compound	symmetry	functional	remark	shortest distance from F to its first shell of neighbours [Å]	longest distance from F to its first shell of neighbours [Å]
monoclinic NaCu3F7	C2/c	GGA-PBE	doubtful	1.894	1.977
monoclinic LiAgF2	Cm	GGA-PBEsol	-	1.898	2.073
Nb2O2F3	C2/c	GGA-PBEsol	-	2.065	2.108